We ran DFT (r2SCAN) on the (100) surface of Ni3IrAs4Se4 [P1] and found that its surface formation energy is 0.49 J m-2.

When the (100) surface of Al3RuO6 (aluminum ruthenium oxide) [C2] is calculated with DFT (r2SCAN) (remark: may be polar), the surface formation energy is 1.87 J m-2.

We ran DFT (r2SCAN) on the (112) surface of Ru2ZrAl [P4/mmm] and found that its surface formation energy is 2.52 J m-2.

When a (221)-oriented CsCl-type PdIn surface is calculated with DFT (r2SCAN), the surface formation energy is 1.03 J m-2.

When the (10-1) surface of FeCoSi2 (iron cobalt silicide) [P21] is calculated with DFT (r2SCAN), the surface formation energy is 2.17 J m-2.

When the (100) surface of Co-Al compound Co24Al5 [I-43m] is calculated with DFT (r2SCAN), the surface formation energy is 2.24 J m-2.

When the (111) surface of Sr16Bi7PdPtSc7O48 [P1] is calculated with DFT (r2SCAN) (remark: may be polar), the surface formation energy is 1.32 J m-2.

We ran DFT (r2SCAN) on the (141) surface of Pd-Pt-Al compound Pd2Pt3Al2 [Ibam] and found that its surface formation energy is 1.76 J m-2.

We ran rev-vdW-DF2 on the (10-10) surface of AlTe2 [P-3m1] and found that its surface formation energy is 0.19 J m-2.

We ran DFT (r2SCAN) on the (0001) surface of Lu-Ta-Re-Os compound LuTa4Re3Os2 [R-3m] and found that its surface formation energy is 3.14 J m-2.

When the (301) surface of Cs2Cd3S4 (cesium cadmium sulfide) [Pnma] is calculated with r2SCAN+rVV10, the surface formation energy is 0.52 J m-2.

When the (111) surface of D03 Ta3W [Fm-3m] is calculated with DFT (r2SCAN), the surface formation energy is 3.16 J m-2.